Simulation summary

Within PET-OMat-S+D3(BJ) (machine-learned potential), Cd5HgSe4Te2 (P3m1) is found to have a frequency of the lowest Γ-point optical mode (negative values denote imaginary frequencies) of 17.20 1/cm.

Within DFT-HSE06, NaLa2TaO6 (P21/c) (-1% biaxial strain in the (001) plane) is found to have a cell length a of 5.625 Å, a unit-cell edge length b of 5.912 Å, a unit cell dimension c of 9.973 Å, a mass density of 6.957 g/cm^3, a mean distance to the closest neighbouring atom of 2.088 Å and a shortest O nearest-neighbour distance of 1.972 Å.

H4PbTi (R-3m, No. 166) was studied in DFT-HSE06, where its frequency of the lowest Γ-point optical mode (negative values denote imaginary frequencies) equals -459.4 1/cm.

GdSn (Pm-3m, No. 221) (in the unit cell of LaSn) was studied in DFT-HSE06 (remark: doubtful), where its DOS near EF (about ±0.2 eV) equals 1.034 states/eV per atom.